First-principles data

When Rh2PbTe in P-6m2, #187 is calculated with DFT-r2SCAN, the density is 11.13 g/cm³, the energy above competing phases is 38 meV/atom, the cohesive energy is 4.25 eV/atom and the states at Fermi level is 0.56 per eV per atom.
When TiNb4Si3 in I4/mcm is calculated with DFT-r2SCAN, the density is 6.60 g/cm³, the energy above competing phases is -41 meV/atom, the cohesive energy is 6.35 eV/atom and the states at Fermi level is 0.26 per eV per atom.